With DD-r²SCAN, we obtain for interstitial Tc in diamond cubic Si (Fd-3m) (in its lowest form at each charge) a diagonal component of the isotropic elastic dipole tensor, P11 = P22 = P33 (charge state +1, EF at VBM, positive for lattice expansion) of 1.3 eV.
Calculations on the aqueous cleavage of the Si-H bond of Si(OH)F2-H by HF2⁻ (3 further explicit waters, etchant at 1 mol/L, associative path) with LC-ωPBE-D3(BJ)/SMD//B3LYP-D4 (remark: this method missed its lab check) yield a maximum Gibbs energy rise from the reactants or any on- or off-path minimum to a later transition state at 25 °C of 53.7 kJ mol⁻¹ and a common logarithm of the transition-state theory (TST) rate per bond per second in 1 molar etchant at 25 °C of 3.4.
Calculations on an In atom (bonded to 6 O; 2.62 Å from the defect) at an O vacancy holding two H (charge +2; as one H on metal and a hydroxyl; the missing O was bonded to 4 In; nearest metals In at 2.1 Å, In at 2.2 Å, In at 2.3 Å, In at 2.6 Å and In at 3.6 Å) in non-crystalline In-Ga oxide of metal composition In:Ga = 2:1 with r²SCAN (remark: not checked against measurements; a learned potential made the glass; without the cell's charged background, about 0.2 eV higher per unit of positive charge; with the core hole its sign may differ) yield an In 1s binding energy shift in the initial-state approximation, relative to the In mean in the pristine film of 0.47 eV and a ΔEB(In 1s, initial state) with respect to the same site in the defect-free cell of 0.49 eV.
With HSE06 on r²SCAN geometries, we obtain for an O atom (bonded to 2 In and 2 Ga at 1.94 to 2.42 Å) in non-crystalline In-Ga oxide of metal composition In:Ga = 1:1 (non-defective cell, melt-quench realization 1) (remark: such values missed their lab check; a learned potential made the glass) a C_Q (e²qQ/h) of ¹⁷O of 3.05 MHz.
With transition-state theory on RPBE with r²SCAN+rVV10's prefactor, we obtain for a single Rh adatom on one layer of pseudomorphic Rh on Ir(111) (remark: not checked against measurements; functionals disagree on its spin; the added element's arrangement is assumed) an adatom hop rate per path along the easy diffusion direction at 25 °C of 1.1e+10 s⁻¹ and an adatom hop rate per path along the easy diffusion direction at 100 °C of 3.2e+10 s⁻¹.
With transition-state theory on HSE06-D3(BJ)//r²SCAN+rVV10, we obtain for the reaction [C2H3O2]H* + HfCl4 → [C2H3O2]HfCl3* + HCl at a full inhibitor layer of acetic acid (bound by AcOH + OH* → C2H3O2* + H2O; 3.9 per nm²) on a-Ta2O5 with a surface OH coverage of 4.7 per nm² (lateral cell area 1.27 nm², under 10 Pa of gas) (remark: not checked against measurements; one patch of a glass that a learned potential made; the slab has a lower form; with estimated vibrations) a kB T² d ln k_des/dT for the gaseous product at 250 °C of 0.27 eV and a lg(k_des/s⁻¹) for gaseous product desorption, T = 250 °C of 12.4.
With HISS, we obtain for F on O's site in amorphous In-Ga-Zn oxide (In:Ga:Zn = 1:2:1) (at an O site originally bonded to Ga at 1.82 Å, Ga at 1.85 Å, Ga at 2.09 Å, Fermi level at the conduction band minimum, against ½F2 and ½O2) (remark: a learned potential made the glass; not checked against measurements; one site in one model) an E^f (q = +1) of -0.31 eV.
Calculations on a-In-Ga-Zn-O (In:Ga:Zn = 2:1:2) containing an H_i defect (averaged across sites) with HSE06 (relaxed in HSE06) (remark: a learned potential made the glass; not checked against measurements; in r2SCAN it would probably ionise first at some sites) yield a lowest saddle-point energy relative to the initial site for one H hop between metals, q = -1 of 0.88 eV.
Calculations on an In atom (neighbours O at 2.08, 2.09, 2.12, 2.14, 2.26 and 2.27 Å; nearest metal In at 3.13 Å; 2.58 Å from the defect) at interstitial H (charge +1; as a hydroxyl; nearest metals In at 2.4 Å, In at 2.6 Å, In at 2.8 Å, In at 2.9 Å and In at 3.4 Å) in amorphous indium gallium zinc oxide with an atomic ratio of In:Ga:Zn = 3:1:2 with LAK on r²SCAN geometries (remark: such values missed their lab check, which had only other elements; a learned potential made the glass) yield a ¹¹⁵In nuclear quadrupole coupling constant (C_Q) of 139 MHz and an electric-field-gradient (EFG) asymmetry η of 0.49.
With GGA-PBEsol, we obtain for the band of the antisymmetric Hf-Cl stretch of Cl bonded to Hf (one mode per cell) at the reacting site before the step O-H* + O-HfCl3* → (O)2HfCl2* + HCl (earlier: HfCl4 binds at O-H and loses Cl as HCl) on OH-terminated amorphous SiO2 (4.1 OH nm⁻²) (cell covering 1.5 square nanometres) (remark: such values missed their lab check in r2SCAN+rVV10; one small patch, and a learned potential made the glass; less sure, as it couples to atoms that were held) a harmonic normal-mode frequency of 324 cm⁻¹.
Calculations on the reaction CCO* → CO* + C* on Ru(0001) with r²SCAN+rVV10//rev-vdW-DF2 (remark: not checked against measurements) yield a ΔE of reaction with adsorbates at infinite separation of -0.81 eV.
With transition-state theory on r²SCAN+rVV10 with RPBE's prefactor, we obtain for a single Mo adatom on Co(0001) with Pt in a quarter of its top layer (remark: not checked against measurements; functionals disagree on its spin; the added element's arrangement is assumed; the prefactor is assumed, and may be tenfold off) an adatom-surface atom exchange rate per path at 25 °C of 1.1e-06 s⁻¹, an adatom-surface atom exchange rate per path at 100 °C of 0.0069 s⁻¹, an adatom-surface atom exchange rate per path at 250 °C of 150 s⁻¹ and an adatom-surface atom exchange rate per path at 400 °C of 36000 s⁻¹.
With r²SCAN, we obtain for an O atom (bonded to 2 In and 2 Zn; 2.88 Å from the defect) at an O vacancy holding one H (charge -1; as H on metal; the missing O was bonded to 2 In and 1 Ga; nearest metals In at 1.9 Å, Ga at 2.1 Å, In at 2.3 Å, Zn at 2.7 Å and Zn at 3.2 Å) in amorphous In-Ga-Zn oxide (In:Ga:Zn = 2:1:1) (remark: such values missed their lab check; a learned potential made the glass; it may ionize in a larger cell; metals trap two of the electrons, and in HSE06 such forms are almost never as stable as charge +1) a C_Q (e²qQ/h) of ¹⁷O of 1.94 MHz and an electric-field-gradient (EFG) asymmetry η of 0.33.
Calculations on the 3-cation-layer free-standing (0001) slab of hexagonal wurtzite AlN (P63mc) (2×2 surface unit cell (33 Å²) with 3 each of OH⁻ and H⁺ adsorbed on the positive and negative sides, respectively) with one-shot HSE06 on r²SCAN+rVV10 orbitals and geometries (remark: not checked against measurements; sensitive to the arrangement of H; the k-mesh can miss a band edge) yield an ionization potential of the positively poled surface of 5.73 eV, an IP (P⁻ surface) of 4.89 eV, an E_vac − E_CBM at the positive polar face of 1.73 eV, a χ (P⁻ surface) of 0.89 eV and a theoretical bandgap (counting any surface states) of 4.0 eV.
Calculations on gaseous HfCp(OH) (name: (cyclopentadienyl)(hydroxo)hafnium) with ωB97M-V//ωB97X-D3(BJ) (remark: spin-contaminated) yield a ΔE_elec(triplet − singlet) of 0.35 eV.
With GGA-PBEsol, we obtain for randomly located silicon vacancy defects (V_Si) in orthorhombic IrSi (iridium monosilicide) (Pnma) (c = 12.0/100 per lattice site, or 24% relative to Si sites only) (remark: a cell changed shape, which a film might not allow) a theoretical density of 13.8 g cm⁻³ and a volume dilatation referred to a perfect lattice of as many sites (uncertain by no less than 0.5 percentage points) of -8.7 %.